According to HISS, N occupying the oxygen site in amorphous 5:1:6 In-Ga-Zn oxide (relative to half a molecule each of N₂ and O₂, electron chemical potential at the CBM, O site with original nearest neighbours Zn at 1.90, 1.93 Å and In at 2.09 Å) (remark: a learned potential made the glass; not checked against measurements, and a related check on crystals missed; one site in one model) has a formation energy (charge +1) of 6.04 eV and a formation energy (charge -1) of 3.90 eV. According to transition-state theory on HSE06-D3(BJ)//r²SCAN+rVV10 with a CCSD(T) cluster correction, the reaction GeH3* + H* → GeH2* + H2(g) (elimination from an adsorbed fragment; the group's H leaves with the other site's H, and its Ge atom bonds to that site) at two neighbouring rebonded atoms at a step's foot (Si-GeH3 and Si-H) on H-covered Si(001)-(2×1) with rebonded SB step edges, apart from the reacting sites (cell cross-section 4.73 nm² parallel to the surface) (remark: not checked against measurements) has a log10 of the rate constant of crossing the barrier in s⁻¹ (400 °C) of -9.5, a log10 of the rate constant of crossing the barrier in s⁻¹ (600 °C) of -4.3, a log10 of the rate constant of crossing the barrier in s⁻¹ (800 °C) of -1.1 and a log10 of the rate constant of crossing the barrier in s⁻¹ (1000 °C) of 1.2. According to optB88-vdW//rev-vdW-DF2, the reaction cyclo[CH2CH2CHCHCH2CHCHCH]* → cyclo[CH2CHCHCH2CHCHCHCH]* + H* on Cu(111) (remark: not checked against measurements) has a reaction energy (each species adsorbed separately) of 0.45 eV. At the LAK level, interstitial O in a stack of monoclinic HfO2(010) between W(110) electrodes with 5.6 more O per nm² (at interface 1, 1.5 Å away from the last atomic plane of the electrode, 9.4×10¹³ cm⁻²) (remark: one site in one model; only its sign was checked against measurements) shows a shift of the electron barrier (positive if the effective work function rises) of 0.03 eV. According to r²SCAN on r²SCAN+rVV10 geometries, a C atom (in C2H6NSi; bonded to 3 H and N; one of 2 alike) of reacted SiH3(NMe2) (split into C2H6NSi (on Rh) and 3 × H (on Rh)) on clean Rh(111) surface (surface coverage 1.01 nm⁻²) (remark: other products may be lower; the hole is probably overscreened in this small cell; a charge-transfer final state, so the main line may lie higher) has a Bader charge of C (with the core hole, counting its charge) of -0.73 e and an adsorbate's gain of Bader electrons with the core hole (which overstates the charge transfer) of 0.60. At the unimolecular rate theory on ωB97M-V//PBE0-D3(BJ) level, gaseous CF2CO (p = 10 Pa, p(N₂) = 100 Pa) (remark: this method missed its lab check on main-group rates; faster routes may be missing) shows a log10 of an upper bound on the total one-step unimolecular decomposition rate in s⁻¹ (100 °C) of 7.0, a log10 of an upper bound on the total one-step unimolecular decomposition rate in s⁻¹ (200 °C) of 6.9, a log10 of an upper bound on the total one-step unimolecular decomposition rate in s⁻¹ (300 °C) of 6.9 and a log10 of an upper bound on the total one-step unimolecular decomposition rate in s⁻¹ (400 °C) of 6.8. At the CCSD(T)//ωB97X-D3(BJ) level, the gas-phase dissociative ionization e⁻ + nBuNH2 → nPr⁺ (rearranged) + CH2NH2 + 2 e⁻ (parent molecule: butylamine) shows a thermochemical threshold energy at 0 K of 10.75 eV. At the vdW-DF2 level, SiH₄ on an otherwise clean Ti(0001) surface (coverage 0.84 per nm², reacted: split into SiH (on Ti) and 3 × H (on Ti), 3 Si-H bonds opened) shows a shortest bond from adsorbate Si to surface Ti of 2.56 Å.